Calculated properties

compound & space group & system & method & remark & result \\
\hline
monoclinic ordered Si$_{0.5}$Ge$_{0.5}$ & Pm & Al$_{Si}$ (site 3 of 6), 1 in 12 & PBE & doubtful & substitution energy 0.65 eV \\
ZrScAg6 & P-6m2 & - & MACE-MPA-0 (machine-learned potential) & - & c$_{44}$ 35.19 GPa; Γ-point frequency of the computational cell's topmost phonon branch 166.3 cm⁻¹; Poisson's ratio (Voigt–Reuss–Hill average) 0.335; longitudinal wave speed c$_L$ in a polycrystal 3.834 km/s; shear sound speed (polycrystalline) 1.908 km/s; Debye temperature Θ$_D$ from the average sound velocity 239.6 K \\
rhombohedral ordered In$_{0.5}$Ga$_{0.5}$Se & R3m & two-dimensional crystal, 2 layers & PBE+D3(BJ) & - & mean NN distance 2.573 Å; thickness excluding van der Waals radii 13.30 Å; mean interlayer d-spacing 8.172 Å \\
Sc4InN5 & I4/m & (001) surface, 4.5 Å film & rev-vdW-DF2 & doubtful: it includes the strain energy of another functional's geometry & surface energy σ 1.27 J m⁻² \\